Formula	Case	Theory	d_min(In) at the lowest-energy domain-wall site [angstrom]	Bader charge of In at its most stable site at the domain wall [e]	Minimum In bond length in the lower-energy domain [angstrom]	Bader charge of In in its preferred domain [e]
In on the Ga site at the 180° domain boundary on the (21-30) plane in wurtzite GaN	an IDB* with a kink every 2½ cells, whose step moves those kinks, charge 0, one defect per 87 Å² of wall	r2SCAN+rVV10	2.10	1.58	2.10	1.58